crystal, symmetry, case, method, remark, E_surf [J m⁻²], experiment
(010) ordered Ga0.25Al0.75N surface, "Cm, No. 8", d_slab = 4.7 Å, PET-OMAD-S (machine-learned potential), -, 2.29, -
cadmium mercury zinc selenide CdHg4ZnSe6, "Cm, No. 8", "(010) face, d_slab = 12.8 Å", PBE+D3(BJ), doubtful: it includes the strain energy of another functional's geometry, 0.38, -
(10-10) NiAs-type NiBi surface, "P63/mmc, No. 194", d_slab = 3.6 Å, GGA-PBEsol, -, 0.79, -
(111) fcc Cu surface, -, d_slab = 16.4 Å, EAM (force field), -, 1.24, Cu (Fm-3m): mean surface energy = 1.72 J/m² (polycrystal)